Computed values

wolframite-type scandium niobate (P2/c) | r2SCAN's bands and phonons, by Fröhlich's formula | Fröhlich α (electron or hole, whichever is larger) with r2SCAN phonons: 3.5